With r2SCAN, we obtain for V7Si (space group I4/mmm, no. 139) a magnetization M of 0.0 Bohr magnetons per atom.